First-principles data

formula, space group, case, method, remark, result
*MoBr4 + *SiH3 → *MoBr3 + *SiH3Br on Si-terminated Mo3Si(110), -, -, rev-vdW-DF2, this method puts whole depositions too far uphill, ΔEr (each adsorbed species calculated separately) -0.51 eV
an O vacancy in amorphous In-Ga-Zn oxide (In:Ga:Zn = 5:1:6), -, mean over O sites bonded to 2 In + 1 Ga + 1 Zn, r²SCAN, a learned potential made the glass; not checked against measurements, ΔE vs the average O site for the +2 charge state 0.05 eV
"rearranged, initially bare β-Ga2O3(010) with 7.3 O/nm² each replaced by 2 F", -, surface unit cell of 1.37 nm², r2SCAN+rVV10, "a rebuilt layer, which a real surface needn't reach", "average Bader charge, before surface modification, on surface Ga atoms that receive 1 added F 2.00 e; Q_Bader (mean, after modification) of surface Ga bonded to 1 added F 2.04 e; mean interatomic distance, prior to modification, along the Ga–O back bonds that stay intact, for surface Ga binding 1 added F 2.001 Å; average backbond length to O after the modification for surface Ga bound to 1 of the added F (intact backbonds only) 1.957 Å"
gaseous FeBr(CO)2, -, name: bromodicarbonyliron, r2SCAN-D4//ωB97X-D3(BJ), not checked against measurements, vertical detachment energy (VDE) of the anion 2.88 eV
silicon (Si), "Fd-3m, cubic", "B substituting for Si at an undissociated screw dislocation, Burgers vector 1/2⟨110⟩, line along ⟨110⟩, core structure: glide set, reconstructed with a double period, one defect per 15.4 Å of line", r²SCAN, -, "dNN(B) at the dislocation core, q = -1 2.03 Å; Loewdin partial charge of the boron atom at the dislocation core, for overall defect charge -1 -0.76 e; distance from the dislocation core center to the most stable site, q = -1 4.1 Å; ΔV/V (Voronoi) of its most favorable site in the clean core (q = -1) -3.7 %"
substitutional aluminum on an copper site in a-Cu50Zr50, -, average over sites, r²SCAN, not checked against measurements; a learned potential made the glass, substitutional formation energy referenced to bulk Al and bulk Cu -0.46 eV
amorphous Al2O3 network, -, "reaction Al-O + CH3OH → Al-OCH3 + H-O of one molecule with one Al-O bond, on average for 2 bonds taken as representative", r2SCAN on r2SCAN+rVV10 geometries, "barely checked against measurements; a learned potential made the glass; probably about 0.2 eV too low, to judge by coupled cluster on molecules; the search is unsure in glasses with a metal; many such bonds gave no path; the molecule may have easier ways to react; at some sites the attacked bond doesn't fully break; a higher saddle may lie on the way; at some sites it includes a lasting rearrangement of the glass", ETS (vs. free gas + empty glass) 5.17 eV
Rh_i in amorphous Ti47N33O20, -, "relaxation started from the biggest holes in the network, averaged over sites", r²SCAN, a learned potential made the glass, Bader charge of Rh at its equilibrium site -0.47 e; V_Bader(Rh) at the energy minimum 18.8 Å^3; Rh magnetic moment at the energy minimum 0.0 Bohr magnetons; dNN of Rh at its relaxed site 2.04 Å
SiO2 on the polar faces of 4H-SiC (model 4), -, "Si vacancy (charge -2; spin moment 2 μB; 3.9 Å into the 4H-SiC from the interface at the C face (000-1) of 4H-SiC; nearest its centre are C at 2.0 Å, C at 2.1 Å and C at 2.1 Å) in a stack", PBEsol on HSE06 geometries, atoms' shifts narrowly missed their lab check; one small model of the interface, "initial-state C 1s binding energy shift due to the defect, for a single atom 2.0 Å from the defect centre -1.81 eV; defect-induced C 1s BE shift without final-state effects (one atom 2.1 Å from the defect center, 3rd highest signed value of the 3 site types there) -1.86 eV; defect-induced C 1s BE shift without final-state effects (one atom 2.1 Å from the defect center, 2nd highest signed value of the 3 site types there) -0.85 eV; initial-state contribution to the defect-induced C 1s binding-energy shift ΔEB of an individual atom 2.1 Å from the defect center (algebraically largest of 3 distinct shifts at that distance) -0.79 eV; initial-state contribution to the defect-induced Si 2p binding-energy shift ΔEB, averaged over 4 atoms 3.0 Å from the defect center (algebraically lower of 2 distinct shifts at that distance) -1.05 eV; initial-state Si 2p core-level shift (CLS) in binding energy due to the defect for a single atom at 3.0 Å from its centre (higher in value of 2 inequivalent sites there) -0.92 eV"
clean Ru(0001) surface, -, "reaction HfCp(NMe2)3 → C11H22HfN3* + H* (by C-H scission; HfCp(NMe2)3 = (cyclopentadienyl)tris(dimethylamido)hafnium) at a full inhibitor layer of methanethiol (bound by MeSH → CH3S* + ½ H2; 6.3 per nm²), less one molecule per cell,, 1.57 nm² surface unit cell", optB88-vdW//r2SCAN+rVV10, "not checked against measurements; the inhibitors move aside, over an unknown barrier", "TS energy relative to separated reactants -0.02 eV; activation barrier relative to the adsorbed state 0.86 eV; increase in TS energy caused by the inhibitor, relative to the uninhibited surface, each at its best site 2.16 eV; ΔE, separated reactants → adsorbed products -0.38 eV"
amorphous 1:1:2 indium-gallium-zinc oxide, -, "O atom (bonded to 2 In and 2 Zn at 1.95 to 2.14 Å), undefected host, quenched structure no. 1", r²SCAN, such values missed their lab check; a learned potential made the glass, ¹⁷O quadrupolar coupling constant C_Q -1.90 MHz; electric field gradient asymmetry parameter 0.84
clean W(110) surface, -, "surface W atom (bonded to 10 W, and to C and O of the adsorbate; 0.1 Å above the adsorbate-free surface's top heavy atom; one of 3 alike) beside the adsorbed product of the step Ru(dmbd)(CO)3 → Ru(dmbd)(CO)2* + CO* (dmbd = 2,3-dimethylbutadiene), surface coverage 0.88 nm⁻²", PBEsol ΔSCF on r2SCAN+rVV10 geometries, "its lab check passed, but had no case like this; the product may have lower forms", "W 4f7/2 core-level binding energy (CLBE, Fermi-level reference, aligned to one measured peak) 31.33 eV; W 4f7/2 BE shift from the substrate signal -0.06 eV"
W(001)/orthorhombic Hf0.5Zr0.5O2/W(001) stack with 6.0 extra O atoms per nm², -, model's 26 W atoms bonded to 14 W in the electrode in a stack, PBEsol on r2SCAN geometries, "atoms' shifts narrowly missed their lab check; one small model of the interface; the stack has a lower, rebuilt form", "avg. W 4f ΔBE (initial state, vs. electrode-interior avg.) 0.00 eV; lowest W 4f binding energy shift without final-state screening, with zero at the mean line in the electrode interior -0.05 eV; highest W 4f binding energy shift in the initial-state approximation, relative to the average binding energy in the electrode interior 0.05 eV"
O3 adsorbed on Rh(111) precovered with 1.9 (EtCp) per nm², -, 1.57 nm² cell, r2SCAN+rVV10//rev-vdW-DF2, "the same calculation in rev-vdW-DF2 missed its lab check on clean surfaces; the energy of spin polarization is rev-vdW-DF2's; includes a transfer of charge that depends on the cell, and is probably overstated; an adsorbed state may be short-lived; only a state on top of the layer, and a chemisorbed one may have been missed; it may split as it lands; the slab's lower magnetic state isn't used", adsorption energy E_ads (negative = bound) -0.92 eV
gas-phase DI channel e⁻ + TaOBr → 2e⁻ + TaBr⁺ + O, -, -, r2SCAN-D4//ωB97X-D3(BJ), not checked against measurements; a ground state's spin is unsure, thermochemical threshold Eth(0 K) 15.48 eV
amorphous SiO2 with 4.1×10¹⁴ OH/cm², -, "reaction O-[C3H9Si]* + Hf(NO3)4 → O-Hf(NO3)3* + [C3H9Si]NO3 at a full inhibitor layer of (dimethylamino)trimethylsilane (bound by SiMe3(NMe2) + H* → SiC3H9* + C2H7N; 2.8 per nm²), cell footprint 1.45 nm², gas pressure set to 10 Pa", transition-state theory on rev-vdW-DF2//r2SCAN+rVV10, not checked against measurements; one patch of a glass that a learned potential made; the slab has a lower form; with estimated vibrations, "Arrhenius activation energy for reaction from the adsorbed state (250 °C) 2.11 eV; log10 of the first-order rate constant for reaction of the adsorbed species, in s⁻¹, at 250 °C -8.8; lg(k_rev/s⁻¹), T = 250 °C 5.5; log10 of the reaction probability per impingement at T = 250 °C -22.0"
aqueous [Te(HPO4)(OH)5]⁻ ion, -, "octahedral, singlet, ligand bound by 1 phosphoryl O, protonated at phosphoryl O; ligand, in any protonation state: phosphate", B3LYP-D4/C-PCM with 12 explicit outer waters, -, mean Te–O_phosphoryl distance 2.011 Å; Te–O(H) bond length (avg.) 1.961 Å; number of hydrogen bonds donated to outer-sphere water molecules 3; nHB accepted from outer-shell waters 8
gas-phase reaction NH2Cl → NH2 + Cl, -, -, PBE0-D3(BJ), -, d(N-Cl) to the leaving ligand in the reactant 1.734 Å; summed Wiberg-Mayer bond order to the departing ligand 1.01; relaxed stretching force constant of the bond being broken 320 N/m; total Bader charge of the departing ligand in the reactant complex -0.01 e; electronic dissociation energy to frozen fragments 272 kJ mol⁻¹
"interstitial Ga in organosilicate glass (SiCOH), CH3/Si = 1/3", -, "for q = 0, averaged over cells with only the lowest-energy site of each counted", r2SCAN+rVV10 on r2SCAN geometries, not checked against measurements; the glass is a bond-switching model, dissolution energy relative to bulk Ga 2.50 eV; E_sol (ref. free Ga atom) -0.54 eV
indium gallium zinc oxide (ZnInGaO4), "R3m, rhombohedral", "Sb substituting for Zn, ordered approximant, +1 charged defect, excl. free-carrier scattering, directional avg.", HSE06 (partly with r2SCAN force constants) + T-matrix and Boltzmann transport, "the same calculation in r2SCAN missed its lab check on dopants that give free carriers; the defect's scattering is probably a little low; the real, disordered material conducts heat much less well", defect concentration at which κ_latt(300 K) is 10% below its defect-free value 3.8e+18 cm^-3; defect concentration at which κ_latt(300 K) is 50% below its defect-free value 1e+20 cm^-3
gaseous Mo(CO)5(PH3), -, name: pentacarbonyl(phosphine)molybdenum, ωB97X-D3(BJ), -, shortest distance from the central molybdenum atom to a ligand carbon atom 2.019 Å; longest Mo–C distance from the central atom to a ligand 2.049 Å; distance between Mo and P 2.452 Å; smallest angle between two Mo–C bonds at the same Mo atom 90 deg; largest C–Mo–C bond angle 179 deg; smallest C–Mo–P bond angle 89 deg
Ru(0001)/a-HfO2/Ru(0001), -, O atom (bonded to 4 Hf at 2.05 to 2.69 Å; 2.1 Å from the defect's centre; 3.4 Å into the amorphous HfO2 from the electrode's outer plane) at an O vacancy (2.2 Å into the amorphous HfO2 from the electrode's outer plane) in a stack, r2SCAN ΔSCF, "atoms' shifts narrowly missed their lab check; one small model of the interface; the stack has a lower, rebuilt form; includes a wider rearrangement of the stack; the shift's zero is unsure by a few tenths of an eV", O 1s core-level shift relative to the mean binding energy 3 to 5.5 Å from the metal in defect-free amorphous HfO2 -0.05 eV
gaseous InH2(NH2), -, name: amidodihydridoindium, binary-encounter-Bethe (BEB) theory on Hartree-Fock orbitals with an ωB97M-V threshold, not checked against measurements, "k_ion (Maxwellian electrons, kBT = 2 eV) 2.7e-16 m³/s; k_ion (Maxwellian electrons, kBT = 3 eV) 2e-15 m³/s; k_ion (Maxwellian electrons, kBT = 5 eV) 1.2e-14 m³/s; k_ion (Maxwellian electrons, kBT = 10 eV) 5.6e-14 m³/s"
AlH(N(CH3)3) adsorption on Al/Ir-terminated IrAl(110), -, -, rev-vdW-DF2, a bond is so stretched that an adsorbate may be little more than its pieces, shortest Al–Ir bond length between adsorbate and surface 2.32 Å; nearest-neighbor distance from adsorbate Al to surface Al 2.78 Å; shortest H–Ir bond length between adsorbate and surface 1.66 Å; d(Al–N) in the adsorbate 2.02 Å; d(C–N) in the adsorbate 1.49 Å
antipolar o-HfO2 (Pbca) with 6.25% Al cation substitution compensated by 1.56% vacancies on the O sublattice, -, "in-plane lattice fixed to the polar phase's (001) plane at -3% biaxial strain, most stable orientation of this phase, one Hf30Al2O63 special quasirandom structure", HSE06 on r2SCAN+rVV10 geometries, not checked against measurements, "energy of the highest filled state with respect to the polar Pca2_1 film's, with the anions as the alignment reference -0.09 eV; lowest unoccupied level relative to that of the polar Pca21 film, aligned at the anions -0.38 eV"
GaN(0001) with 0.75 ML OH and 0.25 ML H2O on the top-layer Ga atoms, -, "band of the scissor of OH2 bonded to Ga (the higher in wavenumber of 2 such; one mode per cell), 1.0 nm² supercell", r2SCAN+rVV10, not checked against measurements; the slab has an unscreened polarization field, infrared intensity per cell for polarization perpendicular to the surface 8.3 km/mol
CH3CHC adsorbed on Mo/Si-terminated tetragonal MoSi2(110), -, -, r2SCAN+rVV10//rev-vdW-DF2, the same calculation in rev-vdW-DF2 missed its lab check, formation energy ΔEf with respect to gaseous CH4 and H2 2.31 eV
Ag diffusion in bulk fcc Au, -, -, PBEsol, the same calculation in r2SCAN missed its lab check, "relative energy of substitutional Ag, referenced to the most stable Ag state there 0.00 eV; ΔE(Ag_Au–V_Au) vs. the lowest-energy Ag configuration there 0.61 eV"
Cu substituting for Sc at the Σ5 (310)[001] symmetric tilt grain boundary in L12 Al3Sc, -, one solute atom per 1.06 nm², r²SCAN, not checked against measurements; the solute relaxes over 1 Å off that site, energy change on moving the solute from a substitutional site in bulk Al3Sc to the most stable segregation site -1.01 eV
a-Si3N4 with 4.3 NH2/nm² and 4.3 NH/nm², -, "tetrakis(dimethylamido)hafnium adsorbed on a full inhibitor layer of pivalic acid (bound by tBuCOOH + NH2* → C5H9O2* + NH3; 3.4 per nm²), less one molecule per cell,, cell footprint 1.16 nm², gas pressure set to 10 Pa", transition-state theory on rev-vdW-DF2//r2SCAN+rVV10, not checked against measurements; one patch of a glass that a learned potential made; the slab has a lower form; with estimated vibrations, "log10 θ_mol,eq (fractional, non-reactive) at 250 °C -9.2"
surface reaction Ta(CH3CH(CH2)CH3)(CH3)3Cl(ads) → Ta(CH3C(CH2)CH3)(CH3)3Cl(ads) + H(ads) on Al-terminated Al3Ta(110), -, -, optB88-vdW//rev-vdW-DF2, the same calculation in rev-vdW-DF2 missed its lab check; further bonds break past the saddle, "intrinsic activation energy of the surface step, from the adsorbed reactant 1.04 eV"
gas-phase dissociation Zr(OMe) → Zr + OCH3, -, -, ωB97M-V//ωB97X-D3(BJ), not checked against measurements; an atom's spin-orbit lowering may be too small, BDE(0 K) 4.73 eV